Fe₄Co₃PtNi₂ in Amm2, No. 38, (010) face, 3.6 Å film | HISS | calculated electronic band gap 0.00 eV
CdI2-type SiS2 in P-3m1, Se substituting for S, 5.56% Se | evGW@r2SCAN | calculated maximum bandgap in the neighbourhood of the Fermi energy 2.621 eV | calculated energy separation between the highest filled and lowest empty states 2.621 eV
TaNi2Al5 in I4/mmm | LDA | DOS near E_F (about ±0.2 eV) 0.286 states/eV per atom
GaI₂ in C2/m, No. 12, neutral Ga vacancy (VGa), 24-atom cell | rVV10 | average outward displacement of the defect's nearest neighbors -0.260 angstrom | largest host-atom relaxation distance 1.344 angstrom
Co₃Pd in I4/mmm, No. 139, (100) face, 3.6 Å film | GGA-PBEsol | magnetization M 1.50 μB/atom
ZrRhAg2 in I4/mmm, (100) surface, 5.7 Å film | HSE | calculated electronic band gap 0.00 eV
MnPd₄Cu₄, film, in (110) orientation,, about 11 Å thick (on the ordered crystal's own axes), with Au for the outermost Cu | GGA-PBEsol | magnetization M 0.48 μB/atom
RuIr₂Co₉ in P-6m2, No. 187 | MACE-MPA-0 (machine-learned potential) | K_0 231 GPa
MgYPd4Sn2 in R-3m, (11-20) surface, 4.6 Å film | GGA-PBEsol | work function φ 3.68 eV
Ca₂Zn₄Ga₃Al in C222, No. 21 | r2SCAN-L | DOS near E_F (about ±0.4 eV) 0.333 states/eV per atom
NbTi₃O₈ in Pmm2, No. 25, neutral Nb-on-Ti antisite (NbTi) (site 3 of 3), 24-atom cell, from the pure elements | r²SCAN | E_form 2.31 eV
Y₅Co₂Cu in Fmmm, No. 69, neutral B interstitial (Bᵢ), 32-atom cell | HSE | DOS near E_F (about ±0.4 eV) 0.701 states/eV per atom
MgTaRuIr in F-43m, neutral Ta-on-Ru antisite, 32-atom cell | HSE (remark: doubtful) | total spin moment m_s of the cell 3 Bohr magnetons | maximum local spin moment 1.344 Bohr magnetons
AlB2N3 in P63/mcm, sheet, 1 layer | LDA | E_vac − E_CBM 1.80 eV
MgTiTa₂O₈ in C2, No. 5, neutral Ti-on-Ta antisite (TiTa) (8-fold site), 24-atom cell | r2SCAN+D3(BJ) | total spin moment m_s of the cell 1 Bohr magnetons | maximum local spin moment 0.128 Bohr magnetons
La6MoO12 in R-3, P substituting for O (next to 4 La), 1 in 24 | r²SCAN | total spin moment m_s of the cell 1 Bohr magnetons